Simulation summary

Ruddlesden-Popper Sr2TiO4 (space group I4/mmm)
functional: r²SCAN
remark: or more
heaviest principal electron mass: 50 m₀